With DFT (r2SCAN), we obtain for Sr2AuN (space group Cmcm) a formation enthalpy of -0.75 eV/atom.

With r2SCANh, we obtain for Dy1 N1 O4 (space group Pcca, orthorhombic) (remark: 4f moments left out) a magnetization M of 0.00 μB per atom.